Simulation summary

Calculations on Mo₃NbSe₇Te (space group P3m1, no. 156) (at 4.5 GPa) with rVV10 yield a density of states within about 0.4 eV of the Fermi energy of 0.281 states/eV per atom.
Calculations on ZnCd₂O₃ (space group Cc, no. 9) with B1WC yield a theoretical bandgap of 1.03 eV.
Calculations on NiB (space group Cmcm) with LDA (VWN) yield a density of states within about 0.2 eV of the Fermi energy of 0.289 states/eV per atom and a Fermi velocity averaged over the Fermi surface of 4.435 10⁵ m/s.
Calculations on Zn₃IrLa₄ (space group P4/mmm, no. 123) with vdW-DF-cx yield a density of states within about 0.2 eV of the Fermi energy of 0.833 states/eV per atom.
Calculations on CuSeO₃ (space group P1̄, no. 2) (at 4 GPa) with r²SCAN+D3(BJ) (remark: not the ground state) yield a first-shell O bond distance (max.) of 1.985 Å and a relative volume variation of -10.97 %.
As measured, ZrO2 (monoclinic, P21/c) at ambient pressure has a shear modulus of 96 GPa (polycrystal, 298 K). As measured, ZrO2 (tetragonal, P42/nmc) at ambient pressure has a Young's modulus of 210 GPa (ceramic, Y2O3-stabilised (Y-TZP)). With PBEsol, we obtain for tetragonal ZrO₂ (at 15 GPa) an isotropic shear modulus μ (Hill approximation) of 111.0 GPa, a Hill-averaged Young's modulus of 292.3 GPa, an elastic constant C11 of 458.9 GPa, an elastic constant C12 of 286.5 GPa and an elastic constant C13 of 118.6 GPa.
Calculations on NbWCSi (space group Pmm2, no. 25) with PBEsol yield a V/N of 13.4 Å³/atom.
Calculations on Cd₂AgCuBa₂S₅ (space group Cm, no. 8) (+1.5% biaxial strain in the (001) plane) with HSE06 yield a lattice constant a of 14.78 Å, a unit-cell parameter b of 4.244 Å, a unit-cell parameter c of 9.517 Å, a density of 5.140 g cm⁻³, an average nearest-neighbor distance ⟨d_NN⟩ of 2.603 Å and a shortest Cu–X distance (X in the first shell) of 2.316 Å.